{"formula": "Ca4Sc4Ga2O13", "sg": "I-42m, #121", "xc": "CAM-B3LYP", "remark": "doubtful: it includes the strain energy of another functional's geometry", "mixing energy relative to Ca4Sc6O13 and Ca4Ga6O13 in the I-43m structure [meV atom⁻¹]": 2.984}